Simulation summary

formula  symmetry  system  functional  result
ZnLiCsTe2  I-4m2, no. 119  -  r²SCAN+rVV10  density 4.98 g/cm³; E_hull (compound itself excluded from the hull) -39 meV/atom; E_coh per atom 2.87 eV per atom
MgAg2Zn  Fm-3m  -  r²SCAN+rVV10  rigidity modulus 30 GPa; Young modulus 81 GPa
In3Rh2Sc3  P-62m, no. 189  -  r²SCAN+rVV10  density 7.29 g/cm³; E_hull (compound itself excluded from the hull) 25 meV/atom; E_coh per atom 4.79 eV per atom; D(EF) 0.56 per eV per atom
CuCo32B31  Pm, no. 6  no spin  r2SCAN  cell volume per atom 7.7 Å³/atom